[DFT-LDA] Ge2BiGaTe5 (space group R3m), neutral Ge vacancy (V_Ge) (site 2 of 2), 36-atom cell, from the pure elements (remark: doubtful: it includes the strain energy of another functional's geometry): ΔE_f = 0.86 eV